Cr2GeB2 [P-4m2]
functional: r²SCAN
mass per unit volume: 6.53 g/cc
cohesive energy Ec: 4.85 eV/atom
density of states at the Fermi energy: 0.509 per eV per atom

Na2CdSe2 [Ibam], (101) surface
functional: r2SCAN+rVV10
specific surface energy: 0.44 J m⁻²

Zr6In2C [Fm-3m], (112) surface
functional: r²SCAN
WF: 3.57 eV

RbCuGaSb2O8 [Pm]
functional: HSE06
calculated smallest direct band-gap energy Eg,dir: 2.78 eV

GaCrO3 [R3c]
functional: HSE06
enthalpy of formation: -2.13 eV/atom

TiTaBi [P4/nmm]
functional: r²SCAN
modulus of elasticity in shear: 21 GPa
elastic modulus: 55 GPa

TiNiCu2 [I4/mmm]
functional: r²SCAN
net magnetic moment μ: 0.00 μ_B/atom

Ta2NbB6 [P-3m1], H interstitial (H_i)
functional: r²SCAN
binding energy (BE) of one additional H atom: -0.46 eV
ΔV on adding one H atom: 1.2 Å^3
ΔM_tot of the cell on adding one H atom: 0.00 μB

TaNi12Ge3 [P4/mmm], C interstitial (C_i)
functional: r²SCAN
binding energy (BE) of one additional C atom: -1.66 eV
ΔV on adding one C atom: 9.2 Å^3
ΔM_tot of the cell on adding one C atom: 0.00 μB

Ni2FeTaO6 [R3]
functional: HSE06
calculated smallest direct band-gap energy Eg,dir: 3.77 eV
mass per unit volume: 7.14 g/cc
formation energy ΔEcp relative to the most competing phases: 33 meV atom⁻¹

Cu2GaBTe4 [I-4]
functional: HSE06 with spin-orbit coupling
calculated bandgap: 1.32 eV

Sr2AgO3 [Immm]
functional: r²SCAN
V/N: 15.7 Å³ per atom

InMoO4(OH) [P-1]
functional: HSE06+D3
calculated smallest direct band-gap energy Eg,dir: 4.99 eV
calculated electronic band gap Eg with SOC included: 4.93 eV
mass per unit volume: 4.15 g/cc
formation energy ΔEcp relative to the most competing phases: 0 meV atom⁻¹

Hg2CdS3 [Cc]
functional: r2SCAN+rVV10
mass per unit volume: 6.64 g/cc
formation energy ΔEcp relative to the most competing phases: 32 meV atom⁻¹
cohesive energy Ec: 2.40 eV/atom

KAl4O2N3 [P-4m2], (001) surface
functional: r2SCAN+rVV10
VBM depth below vacuum (semi-local functional): 0.97 eV
depth of the conduction band minimum below the vacuum level in semilocal DFT: -3.45 eV

MnIrB [Cmcm], (111) surface
functional: r²SCAN
specific surface energy: 1.99 J m⁻²

CsMg4B3N6 [C2/m]
functional: HSE06
calculated smallest direct band-gap energy Eg,dir: 2.33 eV

La7O6(O2)5 [C2/m]
functional: r²SCAN
remark: the magnetic order is undecided
highest magnetic moment on any atom: 0.33 μB
net magnetization: 0.03 T
energy advantage of parallel spin alignment over the best alternative arrangement: 0.0 meV per magnetic atom

TiNbO4 [Pc]
functional: SCAN
V/N: 10.3 Å³ per atom

Sr7NdAl4Ta4O24 [P-43m], (111) surface
functional: r²SCAN
specific surface energy: 1.49 J m⁻²

PbPd3O4 [Imma]
functional: HSEsol
enthalpy of formation: -0.73 eV/atom

CdAlSbTe [Pmn2_1]
functional: HSE06
calculated bandgap: 1.84 eV

Ca2Ge7O16 [P-4b2], Ru interstitial (Ru_i)
functional: r2SCAN, against HSE06's band edges
EC − ED: 1.24 eV
depth of the defect's deepest level from the nearer band edge: 1.95 eV

Zn3Ga8O3N8HF [Cmc2_1]
functional: HSE06+D3
net magnetic moment μ: 0.00 μ_B/atom

Al2Te2Se [Cc], Al-site Zn (ZnAl)
functional: the study of a defect (r2SCAN+rVV10, against HSE06's band edges, with one trapped carrier's self-interaction removed)
E_f(defect) at EF = (EV + EC)/2 for the most favorable chemical potentials: 0.34 eV

Zr5MnSi3 [P-62m]
functional: r²SCAN
net magnetic moment μ: 0.00 μ_B/atom

Ge3Se2S [P3m1]
functional: the study of doping limits (r2SCAN+rVV10, against HSE06's band edges)
EF − EV at the p-type doping limit: -0.47 eV
n-type doping limit below the CBM: 0.60 eV

KBi2 [P2_1/m]
functional: r2SCAN+rVV10
mass per unit volume: 7.01 g/cc
cohesive energy Ec: 2.29 eV/atom
density of states at the Fermi energy: 0.296 per eV per atom

AgAl2AsS2 [Cmc2_1]
functional: HSE06
calculated bandgap: 2.43 eV

LiYH4 [P2/c]
functional: r²SCAN
V/N: 10.8 Å³ per atom

Ni6TlInN2 [Fm-3m]
functional: r²SCAN
V/N: 11.5 Å³ per atom

barium disilicate [Pnma]
functional: r2SCAN+rVV10, with faces that a learned potential relaxed and DFT didn't
5 nm particle formation energy from slabs optimized with a machine learning potential rather than DFT: -3.093 eV/atom